Calculated properties

Crystal; Space group; Theory; Result
lead thiohypodiphosphate; P21/c, no. 14; AMSET without the carriers' screening of phonons (r²SCAN's bands fitted to HSE06's, with spin-orbit coupling); "POP share of the total hole scattering rate at 600 K (pure crystal) 99 %; ratio of the maximum p-type power factor along the best axis to the worst-axis power factor at the same carrier concentration (AMSET, 600 K) 1.9; p-type PF_max (AMSET, best axis, 600 K) 4.0 μW/(cm K²); p-type conductivity at p = 10¹⁹ cm⁻³ and 600 K (AMSET) 2 S/cm; AMSET carrier mobility at a p-type doping level of 10¹⁹ cm⁻³ and T = 600 K 1 cm²/Vs"
GaSnSr(10-14) surface; P63/mmc, no. 194; r2SCAN; workfunction 3.7 eV